Simulation summary

* alpha-Al₂O₃ in R3̄c, Cl_O–Ge_Al center, charge +1, spin 1/2, about C1 symmetry, nucleus: Cl with 3 Al at 2.12 to 2.25 Å and 1 Ge at 2.38 Å, part of the defect, 2.38 Å from the atom with the most spin: PBEsol on HSE06 geometries (remark: this charge is never the stable one; the isotropic part lacks core polarization; in a test radical the isotropic part was over 25% off the all-electron value) Fermi contact term for ³⁵Cl 32.2 MHz, b(³⁵Cl) (with A∥ = a + 2b) 10.3 MHz